{"formula": "Sr2Sn4SbAs3", "sg": "Cm", "xc": "optB88-vdW", "enthalpy of mixing ΔH_mix from the R-3m end members SrSn2Sb2 and SrSn2As2 [meV/atom]": 9.357}
{"formula": "SrSn2SbAs", "sg": "C2/m", "xc": "r²SCAN+rVV10", "enthalpy of mixing ΔH_mix from the R-3m end members SrSn2Sb2 and SrSn2As2 [meV/atom]": 18.57}